Computed values

Formula, Method, Remark, Cahill minimum lattice thermal conductivity at room temperature [W/m-K], Cahill–Pohl κ_min(T → ∞) [W/m-K], Longitudinal acoustic (LA) sound velocity vLA [km s⁻¹], Transverse sound speed cT [km s⁻¹]
amorphous silicon aluminum oxynitride (Si₀.₆₂Al₀.₃₈O₁.₄₃₁N₀.₂₅₃), r2SCAN+rVV10, a learned potential made the glass; the cells have voids, 1.3, 1.6, 7.14, 4.11